Simulation summary

* tetragonal CdCuCsSe<sub>2</sub> (I-4m2, no. 119), element: Cu: PET-MAD, harmonic, on a structure that the potential relaxed and DFT didn't rms displacement of Cu along one axis at 298 K from a machine-learned potential 0.241 Å